Sr2RuFeO6 [C2/m, No. 12], +1% strain applied along the [100] axis
functional: GGA-PBEsol
DOS within ~0.2 eV of EF: 0.477 states/eV per atom
spin polarization P close to the Fermi level: 28.58 %
largest atomic spin magnetic moment: 2.877 μ_B

PtCu [P2_13, No. 198]
functional: HSE
DOS within ~0.2 eV of EF: 0.393 states/eV per atom

Y3Ru2Zn4 [C2/m, No. 12], +1% biaxial strain parallel to (001)
functional: optB88-vdW
DOS within ~0.2 eV of EF: 0.606 states/eV per atom

Cd2WNbN4 [P-6m2, No. 187]
functional: revTPSS
DOS within ~0.2 eV of EF: 0.352 states/eV per atom

BaLaRu2O6 [P4/mmm, No. 123], at the lattice parameters of BaLaFe2O6
functional: r²SCAN
remark: doubtful: the cells may be in different spin or electronic states, so their differences needn't come from the stated change
DOS within ~0.2 eV of EF: 0.776 states/eV per atom

L12 VPd3, -1% biaxial strain parallel to (001)
functional: WC
DOS within ~0.2 eV of EF: 1.190 states/eV per atom
spin polarization P close to the Fermi level: 87.98 %
largest atomic spin magnetic moment: 1.340 μ_B

Co2NiGe [P4/mmm, No. 123]
functional: HSEsol
DOS within ~0.2 eV of EF: 0.323 states/eV per atom
spin polarization P close to the Fermi level: -24.49 %
largest atomic spin magnetic moment: 2.190 μ_B

ZrCrAl6 [P4/mmm, No. 123]
functional: HSE
DOS within ~0.2 eV of EF: 0.254 states/eV per atom
spin polarization P close to the Fermi level: -34.87 %
largest atomic spin magnetic moment: 3.283 μ_B